antipolar orthorhombic (Pbca) ZrO2 with Ca on 6.25% of the cation sites and Mo on 6.25% of the cation sites, stress-free, one quasi-random Zr28Ca2Mo2O64 cell
functional: r2SCAN+rVV10
effective coordination number of calcium: 6.8
mean bond distance of Ca to its bonded neighbours: 2.306 Å
effective coordination number of zirconium: 6.7
mean bond distance of Zr to its bonded neighbours: 2.145 Å
effective coordination number of molybdenum: 6.4
mean bond distance of Mo to its bonded neighbours: 1.975 Å

HfO2:(Ca,W) in the polar Pca2₁ phase, on 6.25% and 6.25% of cation sites respectively, stress-free, Hf28Ca2W2O64 SQS supercell, one configuration
functional: r2SCAN+rVV10
effective coordination number of calcium: 6.7
mean bond distance of Ca to its bonded neighbours: 2.290 Å
effective coordination number of hafnium: 6.7
mean bond distance of Hf to its bonded neighbours: 2.128 Å
effective coordination number of tungsten: 6.3
mean bond distance of W to its bonded neighbours: 1.971 Å